First-principles data

We ran r2SCAN on Ca migration by the vacancy mechanism in wurtzite BeO (P63mc) (path: the lowest for long-range travel within one plane, on Be's site, paired with a vacancy of Be, charge -2) (remark: a rival form or path lies close; not checked against measurements) and found that its migration volume (positive if pressure raises the barrier) is 1.8 Å³, its slope of the migration barrier with tensile biaxial strain in the (001) plane is 10 meV/%, its slope of the migration barrier with tensile strain under uniaxial stress along [100] (minimum over orientations) is -36 meV/% and its slope of the migration barrier with tensile strain under uniaxial stress along [100] (maximum over orientations) is 85 meV/%.
We ran r2SCAN on the Zn–vacancy pair moving on the Y sublattice in cubic Y₂O₃ (Ia3̄, cubic) (path: the lowest for long-range travel, charge -4) (remark: the pair may not be bound; a rival form or path lies close; not checked against measurements) and found that its migration volume (positive if pressure raises the barrier) is -7.5 Å³, its slope of the migration barrier with tensile biaxial strain in the (001) plane (minimum over orientations) is -23 meV/%, its slope of the migration barrier with tensile biaxial strain in the (001) plane (maximum over orientations) is 231 meV/%, its slope of the migration barrier with tensile strain under uniaxial stress along [110] (minimum over orientations) is -53 meV/% and its slope of the migration barrier with tensile strain under uniaxial stress along [110] (maximum over orientations) is 127 meV/%.